Computed values

When antimony on a lattice site (Sb_C) in cubic diamond (C) (in the q = +1 charge state) is calculated with HSE06 (partly with r2SCAN force constants) + T-matrix (remark: not checked against measurements; from a small supercell, whose images affect the defect strongly), the frequency of resonant phonon scattering is 6.6 THz.

When a manganese atom occupying a silicon lattice site (Mn_Si) in beta-Si3N4 in #176 (charge state -2, 5 unpaired electrons) is calculated with PBEsol (partly with r2SCAN force constants) + T-matrix (remark: not checked against measurements; the defect's scattering is probably a little low; a weak resonance can come from the cell's size; leaves out scattering by the defect's spin or reorientation; this method makes the pure crystal's conductivity far too high), the frequency of resonant phonon scattering is 4.6 THz.

When an interstitial nickel atom (Ni_i) in c-BN (charge state +2, 2 unpaired electrons) is calculated with r2SCAN + T-matrix (remark: not checked against measurements; the defect's scattering is probably a little low; a weak resonance can come from the cell's size; leaves out scattering by the defect's spin or reorientation; rough, as a distortion around the defect is nearly unstable), the frequency of resonant phonon scattering is 4.9 THz.

We ran HSE06 (partly with r2SCAN force constants) + T-matrix on ruthenium on a lattice site (Ru_Si) in diamond cubic Si in #227 (uncharged) (remark: not checked against measurements; from a small supercell, whose images affect the defect strongly) and found that its frequency of resonant phonon scattering is 2.7 THz.

We ran HSE06 (partly with r2SCAN force constants) + T-matrix on a phosphorus atom occupying a nitrogen lattice site (P_N) in 2H-AlN (uncharged) (remark: not checked against measurements) and found that its frequency of resonant phonon scattering is 5.4 THz.

We ran r2SCAN + T-matrix on an iron atom occupying a carbon lattice site (Fe_C) in 3C-SiC (q = +1, S = 1/2, Fe displaced into an interstitial-vacancy-like configuration) (remark: not checked against measurements; the defect's scattering is probably a little low; a weak resonance can come from the cell's size; leaves out scattering by the defect's spin or reorientation) and found that its frequency of resonant phonon scattering is 3.7 THz.

When a sulfur atom occupying an oxygen lattice site (S_O) in MgO in #225 (uncharged) is calculated with PBEsol (partly with r2SCAN force constants) + T-matrix (remark: not checked against measurements), the frequency of resonant phonon scattering is 6.6 THz.

When a lithium atom occupying a zinc lattice site (Li_Zn) in wurtzite ZnO (in the q = -1 charge state) is calculated with r2SCAN + T-matrix (remark: not checked against measurements; the defect's scattering is probably a little low; a weak resonance can come from the cell's size), the frequency of resonant phonon scattering is 5.5 THz.

When a vanadium atom occupying a silicon lattice site in zinc-blende Ge0.5Si0.5 (ordered configuration, -1 charge state, 2 unpaired spins) is calculated with HSE06 (partly with r2SCAN force constants) + T-matrix (remark: not checked against measurements; leaves out scattering by the defect's spin or reorientation; from a small supercell, whose images affect the defect strongly; the real, disordered material conducts heat much less well), the frequency of resonant phonon scattering is 2.3 THz.

When a hafnium atom occupying a gallium lattice site (Hf_Ga) in wurtzite GaN in #186 (in the q = +1 charge state) is calculated with HSE06 (partly with r2SCAN force constants) + T-matrix (remark: not checked against measurements; the defect's scattering is probably a little low; a weak resonance can come from the cell's size; from a small supercell, whose images affect the defect strongly), the frequency of resonant phonon scattering is 3.0 THz.

We ran PBEsol (partly with r2SCAN force constants) + T-matrix on a magnesium atom occupying an indium lattice site (Mg_In) in zinc-blende InAs in #216 (in the q = -1 charge state) (remark: not checked against measurements; the defect's scattering is probably a little low; a weak resonance can come from the cell's size; the change in the bonds probably reaches beyond the atoms calculated; the host's gap nearly or wholly closes in this functional) and found that its frequency of resonant phonon scattering is 2.2 THz.

We ran PBEsol (partly with r2SCAN force constants) + T-matrix on V_O in GaInZnO4 in #160 (ordered model, O site coordinated by 1 Ga and 3 In, charge state +2) (remark: not checked against measurements; the defect's scattering is probably a little low; a weak resonance can come from the cell's size; the real, disordered material conducts heat much less well; a lower structure may have been missed; this charge state may not be the stable one) and found that its frequency of resonant phonon scattering is 2.2 THz.

We ran PBEsol (partly with r2SCAN force constants) + T-matrix on As on O's site in α-Al2O3 in R-3c (charge +5, As relaxed off the site, like an interstitial beside a vacancy) (remark: not checked against measurements; the defect's scattering is probably a little low; a weak resonance can come from the cell's size; rough, as an atom is too loosely held to be harmonic) and found that its frequency of resonant phonon scattering is 1.6 THz.

When a hafnium atom occupying a germanium lattice site (Hf_Ge) in rutile GeO2 (uncharged) is calculated with PBEsol (partly with r2SCAN force constants) + T-matrix (remark: not checked against measurements), the frequency of resonant phonon scattering is 1.7 THz.

When boron on a lattice site (B_Ge) in diamond-cubic Ge in #227 (in the q = -1 charge state) is calculated with HSE06 (partly with r2SCAN force constants) + T-matrix (remark: not checked against measurements; from a small supercell, whose images affect the defect strongly), the frequency of resonant phonon scattering is 3.9 THz.

When an antimony atom occupying an arsenic lattice site (Sb_As) in zinc-blende BAs (uncharged) is calculated with r2SCAN + T-matrix (remark: not checked against measurements), the frequency of resonant phonon scattering is 4.1 THz.

We ran PBEsol (partly with r2SCAN force constants) + T-matrix on an erbium atom occupying a gallium lattice site (Er_Ga) in zinc-blende GaAs (uncharged) (remark: not checked against measurements; from a small supercell, whose images affect the defect strongly) and found that its frequency of resonant phonon scattering is 1.2 THz.

We ran r2SCAN + T-matrix on Hf on Sn's site in rutile SnO2 in P42/mnm (neutral) (remark: not checked against measurements) and found that its frequency of resonant phonon scattering is 2.4 THz.

We ran HSE06 (partly with r2SCAN force constants) + T-matrix on V_O in bixbyite In2O3 in #206 (uncharged) (remark: not checked against measurements; a lower structure may have been missed; this charge state may not be the stable one) and found that its frequency of resonant phonon scattering is 1.9 THz.

We ran HSE06 (partly with r2SCAN force constants) + T-matrix on a phosphorus atom occupying a nitrogen lattice site (P_N) in wurtzite InN in #186 (uncharged) (remark: not checked against measurements) and found that its frequency of resonant phonon scattering is 2.3 THz.

We ran HSE06 (partly with r2SCAN force constants) + T-matrix on Co on In's site in zinc-blende InP in F-43m (charge -1, 3 unpaired electrons) (remark: not checked against measurements; the defect's scattering is probably a little low; a weak resonance can come from the cell's size; leaves out scattering by the defect's spin or reorientation) and found that its frequency of resonant phonon scattering is 3.0 THz.

We ran r2SCAN + T-matrix on Sb on P's site in zinc-blende GaP in F-43m (neutral) (remark: not checked against measurements) and found that its frequency of resonant phonon scattering is 2.2 THz.

We ran r2SCAN + T-matrix on a zirconium atom occupying a boron lattice site (Zr_B) in zinc-blende BP in #216 (net charge +1, off-centre Zr in the optimised geometry) (remark: not checked against measurements) and found that its frequency of resonant phonon scattering is 4.1 THz.

When an antimony atom occupying a beryllium lattice site (Sb_Be) in bromellite (BeO) (in the q = +1 charge state) is calculated with PBEsol (partly with r2SCAN force constants) + T-matrix (remark: not checked against measurements; the defect's scattering is probably a little low; a weak resonance can come from the cell's size), the frequency of resonant phonon scattering is 1.9 THz.